Computed values

Task: estimate the PBE0-D3(BJ)//ωB97X-D3(BJ) result for the gas-phase abstraction pathway from AlH(CH3)2 + CF3 to AlH(CH2)(CH3) + CHF3 (remark: the same calculation in ωB97M-V missed its lab check on activation energies).
Answer: H(TS) − H(separated reactants) at 298 K on the doublet (S = 1/2) surface 22.5 kJ mol⁻¹

Q: What does r²SCAN-D4//ωB97X-D3(BJ) give for the gas-phase oxidative addition Ir(hfac)(CO)2 + SiH4 → IrH(SiH3)(hfac)(CO)2, hfac = 1,1,1,5,5,5-hexafluoropentane-2,4-dionate (hfac: hexafluoroacetylacetonate) (remark: the same calculation in ωB97M-V missed its lab check on activation energies)?
A: The singlet TS enthalpy relative to isolated reactants (T = 298 K) is 45.2 kJ mol⁻¹.

Q: What does ωB97M-V//ωB97X-D3(BJ) give for the ligand redistribution In(CH3)3(g) + BBr3(g) → In(CH3)2Br(g) + BBr2CH3(g) (remark: not checked against measurements)?
A: The singlet TS enthalpy relative to isolated reactants (T = 298 K) is 12.6 kJ mol⁻¹.

Q: What does PBE0-D3(BJ)//ωB97X-D3(BJ) give for the gas-phase reaction of AlH(CH3)2 with CH3C(O)OH to form Al(CH3C(O)O)(CH3)2 by proton transfer and H2 elimination (remark: the same calculation in ωB97M-V missed its lab check on activation energies)?
A: The singlet TS enthalpy relative to isolated reactants (T = 298 K) is -123.6 kJ mol⁻¹.

Q: What does ωB97M-V//ωB97X-D3(BJ) give for the gas-phase reaction InH2F + H2 → InH3 + HF (remark: this method missed its lab check on activation energies)?
A: The singlet TS enthalpy relative to isolated reactants (T = 298 K) is 76.4 kJ mol⁻¹.

Task: estimate the PW6B95-D3(BJ)//ωB97X-D3(BJ) result for the gas-phase reaction SiHClF2 + HF → SiHF3 + HCl (remark: the same calculation in ωB97M-V missed its lab check on activation energies).
Answer: singlet TS enthalpy relative to isolated reactants (T = 298 K) 94.7 kJ mol⁻¹

Task: estimate the r²SCAN-D4//ωB97X-D3(BJ) result for the gas-phase protolysis Ta(CH3O)5 + HI → Ta(CH3O)4I + CH3OH (remark: the same calculation in ωB97M-V missed its lab check on activation energies; the saddle lies below the separated products; a lower saddle may exist).
Answer: singlet TS enthalpy relative to isolated reactants (T = 298 K) -26.7 kJ mol⁻¹

Task: estimate the CCSD(T)//ωB97X-D3(BJ) result for the vapor-phase oxidative addition (OA) step Ru(CH2CHCHCH2)(CO)2 + H2O → RuH(CH2CHCHCH2)(OH)(CO)2 (remark: the same calculation in ωB97M-V missed its lab check on activation energies; part of the path wasn't followed, so the barrier may be higher; its basis overbinds saddles with such heavy atoms, so the barrier is probably too low).
Answer: singlet TS enthalpy relative to isolated reactants (T = 298 K) 92.1 kJ mol⁻¹

Task: estimate the r²SCAN-D4//ωB97X-D3(BJ) result for the gas-phase abstraction Rh(EtCp)(cod) + CH3 → Rh(cyclo[C(CHCH3)CHCHCHCH])(cod) + CH4 (cod: 1,5-cyclooctadiene) (remark: the same calculation in ωB97M-V missed its lab check on activation energies).
Answer: H(TS) − H(separated reactants) at 298 K on the doublet (S = 1/2) surface 21.6 kJ mol⁻¹

Task: estimate the ωB97M-V//ωB97X-D3(BJ) result for the gas-phase oxidative addition RhH(CO)3 + H2S → RhH2(SH)(CO)3 (remark: this method missed its lab check on activation energies).
Answer: singlet TS enthalpy relative to isolated reactants (T = 298 K) 35.1 kJ mol⁻¹

Q: What does ωB97M-V//ωB97X-D3(BJ) give for the gas-phase ligand exchange Mo((CH3)3CN)2(N(CH3)2)2 + SiH(CH3)3 → MoH((CH3)3CN)2(N(CH3)2) + Si(CH3)3(N(CH3)2) (remark: not checked against measurements)?
A: The singlet TS enthalpy relative to isolated reactants (T = 298 K) is 59.9 kJ mol⁻¹.

Task: estimate the r²SCAN-D4//ωB97X-D3(BJ) result for the gas-phase ligand exchange Mo((CH3)3CN)2(N(CH3)2)2 + SiH2Cl2 → MoH((CH3)3CN)2(N(CH3)2) + SiHCl2N(CH3)2 (remark: not checked against measurements).
Answer: singlet TS enthalpy relative to isolated reactants (T = 298 K) -7.8 kJ mol⁻¹

Q: What does PBE0-D3(BJ)//ωB97X-D3(BJ) (ωB97X-V for some structures) give for the gas-phase ligand exchange ReCl5 + Zn(C2H5)2 → Re(C2H5)Cl4 + Zn(C2H5)Cl (remark: not checked against measurements; strong spin-orbit coupling is left out)?
A: The H(TS) − H(separated reactants) at 298 K on the triplet (S = 1) surface is -20.5 kJ mol⁻¹.

Q: What does r²SCAN-D4//ωB97X-D3(BJ) give for the gas-phase protolysis of the rhodium amidinate Rh(Me-amd)(CO)2 by PH3 to give Rh(PH2)(CO)2 + HMe-amd (HMe-amd: N,N'-dimethylacetamidine, Me-amd: N,N'-dimethylacetamidinate) (remark: the same calculation in ωB97M-V missed its lab check on activation energies; the saddle lies below the separated products)?
A: The singlet TS enthalpy relative to isolated reactants (T = 298 K) is 22.2 kJ mol⁻¹.

Q: What does r²SCAN-D4//ωB97X-D3(BJ) give for the gas-phase reaction TaH2F3 + H2 → TaH3F2 + HF (remark: the same calculation in ωB97M-V missed its lab check on activation energies; the saddle lies below the separated products)?
A: The singlet TS enthalpy relative to isolated reactants (T = 298 K) is 136.4 kJ mol⁻¹.

Q: What does PBE0-D3(BJ)//ωB97X-D3(BJ) give for the gas-phase ligand exchange IrCl(CO)3 + Al(C2H5)3 → Ir(C2H5)(CO)3 + Al(C2H5)2Cl (remark: not checked against measurements)?
A: The singlet TS enthalpy relative to isolated reactants (T = 298 K) is -50.5 kJ mol⁻¹.